DFT results

La4YMg in P4/mmm was studied in DFT (r2SCAN), where its net magnetic moment μ equals 0.04 Bohr magnetons per atom.